Simulation summary

SiO2 (C2/m)
functional: optB88-vdW
remark: doubtful: it includes the strain energy of another functional's geometry
energy of formation: -2.71 eV/atom
experiment: SiO2 (low-temperature quartz, P3121): formation enthalpy -911.5 kJ/mol (298 K)

MoNbAs₃ (#12)
functional: DFT-PBEsol
energy of formation: -0.38 eV/atom